DFT-PBEsol predicts that Ru substituting for Cu (site 1 of 3) in Cu2C3S3 [P-1] (1 in 8) has a N(E) within ~0.4 eV of EF of 0.278 states/eV per atom, a spin polarization around the Fermi energy of -4.33 %, a M_tot per cell of 0.704 μ_B and a largest single-site spin moment (m_max) of 0.420 μ_B.
r²SCAN+D3(BJ) predicts that Mo2WZrS6Te2 [#8] has a V/N of 20.8 A^3/atom.
DFT-HSE06 predicts that the (100) face of melilite-type Ba2CuGe2O7 (t_film = 4.2 Å) has a ⟨dNN⟩ of 1.910 Å, a film thickness t from the outermost nuclear positions of 2.657 Å and a separation of the closest pair of atoms of 1.723 Å.
DFT-PBEsol gives a substitutional silver impurity at the nickel site (site 3 of 5) in Pt3Ni5 [#160] (5% Ag doping) a unit-cell edge length a of 2.650 Å, a unit-cell edge length c of 49.99 Å, a ⟨d⟩ from the doped site to its 12 NNs of 2.600 Å and a volumetric strain based on volume per atom of 1.302 %.
DFT-r2SCAN gives a neutral vacancy on the aluminum sublattice in TiAlN2 [#122] (simulation box of 32 atoms) a mean outward relaxation of the nearest neighbours around the defect of 0.233 Å and a maximum atomic displacement in the host lattice of 0.238 Å.
DFT-r2SCAN gives InSbTe2 [#166] a V/N of 32.1 A^3/atom.
TASK gives a sheet of GaSF [#156] (2-layer) (remark: doubtful) an E_vac − E_CBM of 2.40 eV.
DFT-HSE06 predicts that Cr substituting for Mn in MnCo2 [Fd-3m] (1 in 8) has a N(E) within ~0.4 eV of EF of 0.352 states/eV per atom, a spin polarization around the Fermi energy of -29.95 %, a M_tot per cell of 63.39 μ_B and a largest single-site spin moment (m_max) of 4.127 μ_B.
r²SCAN+D3(BJ) gives the (11-20) face of KInSbH [#160] (t_film = 13.6 Å) an IP of 4.11 eV.
rVV10 gives a sheet of GeTiSe3 [#148] (layer number N = 1) a N(E) within ~0.2 eV of EF of 0.591 states/eV per atom, a spin polarization around the Fermi energy of 51.67 % and a largest single-site spin moment (m_max) of 0.251 μ_B.
DFT-PBEsol predicts that the (010) face of Sr3Ir2Ga4 [#12] (t_film = 4.5 Å) has a N(E) within ~0.2 eV of EF of 0.514 states/eV per atom.
r²SCAN+SOC predicts that the (10-10) surface of La3Pd2CuAl3 [P-62m] (6.3 Å film) has an electron work function of 2.46 eV.
DFT-HSE06 predicts that NaRhF6 [#225] has a computed E_gap of 0.00 eV.
DFT-PBEsol predicts that TiGe [#63] has a V/N of 15.6 A^3/atom.
DFT-r2SCAN predicts that a substitutional copper impurity at the manganese site (next to 7 Al and 5 Mn) in γ2-Mn5Al8 [#160] (sublattice concentration 1/10) has a unit-cell edge length a of 12.85 Å, a unit-cell edge length c of 7.802 Å, a ⟨d⟩ from the doped site to its 12 NNs of 2.703 Å and a volumetric strain based on volume per atom of -0.230 %.
DFT-r2SCAN gives a substitutional cadmium impurity at the gold site in CaPdAuAg [#119] (sublattice concentration 1/8) a unit-cell edge length a of 4.216 Å, a unit-cell edge length c of 8.472 Å, a ⟨d⟩ from the doped site to its 12 NNs of 3.002 Å and a volumetric strain based on volume per atom of 0.612 %.
DFT-PBEsol predicts that the (11-20) face of Ga3Al2P3Sb2 [#160] (t_film = 4.0 Å) has an E_vac − E_CBM of 3.73 eV.
r²SCAN+rVV10 predicts that PtNi2B [#63] has an E_f of -0.24 eV atom⁻¹.
PET-OMAD-S (machine-learned potential) gives In9GaPb2 [Pmmm] (remark: doubtful: it relaxed to a cell whose proportions differ from the given one's by over 8%) an E_f of 0.02 eV atom⁻¹.
DFT-r2SCAN gives Pd2Zn3 [R-3m] a unit-cell edge length a of 4.198 Å and a unit-cell edge length c of 13.80 Å.
DFT (LDA) gives Hf2Si (dihafnium silicide) [#189] a N(E) within ~0.4 eV of EF of 0.596 states/eV per atom.
DFT-r2SCAN predicts that a neutral vacancy on the hydrogen sublattice (site 3 of 4) in ZnN2H4Te [#4] (pure-element reservoirs, 32-atom supercell) has a defect formation energy of 1.70 eV.
DFT-r2SCAN predicts that the (100) face of HfZr2Ga2 [#127] (t_film = 10.8 Å) has an electron work function of 3.75 eV.
SevenNet-0 (machine-learned potential) predicts that a neutral Au vacancy in ScNi4Au [F-43m] (24-atom cell, from the pure elements) has a defect formation energy of 1.70 eV.